With harmonic transition-state theory on RPBE//rev-vdW-DF2, we obtain for the elementary step CCCHCO* + * → CHCC* + CO* on Ru(10-11) a lg(k_fwd/s⁻¹) at 200 °C of 11.2, a lg(k_fwd/s⁻¹) at 300 °C of 11.7, a lg(k_fwd/s⁻¹) at 400 °C of 12.0 and a log10 of the backward rate constant in site⁻¹ s⁻¹ at 300 °C and unit coverages of 2.3.
Calculations on the reaction Mo(N(CH3)2)4* + O* → Mo(CH3NCH2)(N(CH3)2)3* + OH* on Mo(111) with harmonic transition-state theory on optB88-vdW//rev-vdW-DF2 (remark: the same calculation in rev-vdW-DF2 missed its lab check on barriers) yield a log10 of the forward rate constant in site⁻¹ s⁻¹ at 200 °C and unit coverages of 7.0, a log10 of the forward rate constant in site⁻¹ s⁻¹ at 300 °C and unit coverages of 8.0, a log10 of the forward rate constant in site⁻¹ s⁻¹ at 400 °C and unit coverages of 8.7 and a log10 of the backward rate constant in site⁻¹ s⁻¹ at 300 °C and unit coverages of 5.2.
Calculations on the CH4* → CH3* + H* step on an Rh(111) surface pre-dosed with 6.0 CH3 per nm² (1.01 nm² cell) with harmonic transition-state theory on RPBE//rev-vdW-DF2 (remark: the search may have missed a lower arrangement of the layer; the reactant is unbound in this method, so this means little) yield a lg(k_fwd/s⁻¹) at 200 °C of 2.2, a lg(k_fwd/s⁻¹) at 300 °C of 3.6 and a lg(k_fwd/s⁻¹) at 400 °C of 4.6.